{"formula": "AlN(0001), with NH2 on three in four of the top Al atoms and NH3 on the rest", "case": "surface N atom (bonded to 3 H and Al; donating 2 H bonds to N, donating an H bond to O; 0.1 Å below the adsorbate-free surface's top heavy atom) beside reacted hexafluoroacetylacetone (enol) (split into C5HF6O2 (with no bond to the surface) and H (on N)), coverage 1.00 per nm²", "xc": "r2SCAN ΔSCF on r2SCAN+rVV10 geometries", "remark": "its lab check passed, but had no case like this; the slab has an unscreened polarization field; other products may be lower", "final-state (screening) part of the N 1s shift (relative to the substrate's own line) [eV]": 1.13}
{"formula": "SiO2 on Si3N4", "case": "N atom (bonded to 3 Si at 1.71 to 1.79 Å; 3.1 Å from the defect's centre; 3.9 Å into the amorphous Si3N4 from the interface) at an N vacancy (charge +1; 5.8 Å into the amorphous Si3N4 from the interface) in a stack", "xc": "PBEsol ΔSCF on HSE06 geometries", "remark": "atoms' shifts narrowly missed their lab check; one small model of the interface; atoms move off their sites", "final-state (screening) part of the N 1s shift (relative to the same atom without the defect) [eV]": -0.01}